Simulation summary

crystal; case; theory; remark; result
hydroxylated α-Al2O3(0001), with 15.3 bridging OH per nm², after adsorbing 2.9 HF per nm²; reaction HF(g) → HF(surface, split or whole), 1.37 nm² cell; HSE06//r²SCAN+rVV10; "not checked against measurements; a rebuilt layer, which a real surface needn't reach"; "mean reaction energy between zero coverage and this coverage -1.20 eV; mean ΔE_rxn from 1.5 nm⁻² up to this coverage -1.20 eV"
(-111) surface of monoclinic ZrO2, bare at first, then loaded with 3.0 HBr per nm²; reaction HBr(g) → HBr(surface, split or whole), 1.33 nm^2 surface supercell; rev-vdW-DF2//r²SCAN+rVV10; "not checked against measurements; a rebuilt layer, which a real surface needn't reach"; "mean reaction energy between zero coverage and this coverage -1.77 eV; mean ΔE_rxn from 1.5 nm⁻² up to this coverage -1.60 eV"
initially clean Si(100)-p(2×2) with buckled dimers after adsorption of 1.7 HBr molecules per nm²; reaction HBr(g) → HBr(surface, split or whole), 1.18 nm^2 surface supercell; HSE06//r²SCAN+rVV10; r2SCAN+rVV10 missed its lab check on metals; "mean reaction energy between zero coverage and this coverage -2.84 eV; mean ΔE_rxn from 0.8 nm⁻² up to this coverage -2.87 eV"
single-layer MoS2 with 5.7 adsorbed H atoms per nm²; reaction 1/2 H2(g) → H(surface), 1.40 nm^2 surface supercell; rev-vdW-DF2//r²SCAN+rVV10; "not checked against measurements; this coverage is unstable against its neighbours, or a lower structure was missed"; "mean reaction energy between zero coverage and this coverage 1.33 eV; mean ΔE_rxn from 2.9 nm⁻² up to this coverage 1.21 eV"
originally bare (10-10) face of wurtzite-type ZnO after uptake of 6.0 HCl molecules per square nanometer; reaction HCl(g) → HCl(surface, split or whole), 1.34 nm^2 surface supercell; HSE06//r²SCAN+rVV10; not checked against measurements; "mean reaction energy between zero coverage and this coverage -1.77 eV; mean ΔE_rxn from 4.5 nm⁻² up to this coverage -0.98 eV"
originally adsorbate-free (111) facet of bixbyite Y2O3 after an uptake of 9.3 HF per nm²; reaction HF(g) → HF(surface, split or whole), 1.94 nm^2 surface supercell; r²SCAN+rVV10; "not checked against measurements; a rebuilt layer, which a real surface needn't reach"; "mean reaction energy between zero coverage and this coverage -2.11 eV; mean ΔE_rxn from 6.2 nm⁻² up to this coverage -1.50 eV"
(2×1)-reconstructed Si0.5Ge0.5(100) surface with every dimer atom capped by a single H, after adsorbing 0.8 × 10¹⁴ O atoms/cm²; reaction H2O(g) → O(surface) + H2(g), 1.23 nm^2 surface supercell; RPBE//r²SCAN+rVV10; "r2SCAN+rVV10 missed its lab check on metals; a rebuilt layer, which a real surface needn't reach; one random arrangement of the alloy"; mean reaction energy between zero coverage and this coverage -0.61 eV
initially bare C-type (bixbyite) In2O3(111) after 2-for-1 substitution of Br for O at 1.7 O sites per square nanometer; reaction O(surface) + 2 HBr(g) → 2 Br(surface) + H2O(g), 1.78 nm^2 surface supercell; r²SCAN+rVV10; not checked against measurements; "mean reaction energy between zero coverage and this coverage -3.40 eV; mean ΔE_rxn from 0.6 nm⁻² up to this coverage -3.28 eV"
hydroxylated monoclinic HfO2(001), with 7.6 bridging OH per nm², after replacing 0.9 OH per nm² by Br; reaction OH(surface) + 1/2 Br2(g) → Br(surface) + 1/2 O2(g) + 1/2 H2(g), 1.05 nm² cell; RPBE//r²SCAN+rVV10; not checked against measurements; mean reaction energy between zero coverage and this coverage 1.65 eV
N-covered Al(110) at a coverage of 17.8 N atoms/nm², starting from the clean surface; reaction 1/2 N2(g) → N(surface), 0.90 nm^2 surface supercell; RPBE//r²SCAN+rVV10; "r2SCAN+rVV10 missed its lab check; a rebuilt layer, which a real surface needn't reach"; "mean reaction energy between zero coverage and this coverage -1.67 eV; mean ΔE_rxn from 13.3 nm⁻² up to this coverage -1.80 eV"
initially clean InP(110) after adsorption of 2.7 H atoms per nm²; reaction H(g) → H(surface), 1.47 nm^2 surface supercell; r²SCAN+rVV10; this method missed its lab check on metals; mean reaction energy between zero coverage and this coverage -2.51 eV
previously adsorbate-free (10-10) face of AlN loaded with 6.5 HF per square nanometer; reaction HF(g) → HF(surface, split or whole), 0.93 nm^2 surface supercell; (RPA+rSE)@PBEsol//r²SCAN+rVV10; not checked against measurements; mean reaction energy between zero coverage and this coverage -3.56 eV
initially bare Mo(110), after adsorbing 1.2 Cl per nm²; reaction Cl(g) → Cl(surface), 0.84 nm² cell; r²SCAN+rVV10; this method missed its lab check; mean reaction energy between zero coverage and this coverage -4.58 eV
(101) face of low cristobalite (SiO2), starting from 4.9 F nm⁻², following replacement of 0.6 O nm⁻² at a ratio of 2 F per O; reaction O(surface) + 2 HF(g) → 2 F(surface) + H2O(g), 1.63 nm^2 surface supercell; r²SCAN+rVV10; not checked against measurements; mean reaction energy between zero coverage and this coverage -0.83 eV
initially bare Cu(100), after adsorbing 15.8 H per nm²; reaction H(g) → H(surface), 1.01 nm² cell; r²SCAN+rVV10; "this method missed its lab check; a rebuilt layer, which a real surface needn't reach"; mean reaction energy between zero coverage and this coverage -2.51 eV
Cl-covered Pt(110) at a coverage of 18.4 Cl atoms/nm², starting from the clean surface; reaction HCl(g) → Cl(surface) + 1/2 H2(g), 0.87 nm^2 surface supercell; r²SCAN+rVV10; "this method missed its lab check; a rebuilt layer, which a real surface needn't reach; its electronic state is in doubt; r2SCAN+rVV10's magnetism here may be an artefact"; mean reaction energy between zero coverage and this coverage -0.31 eV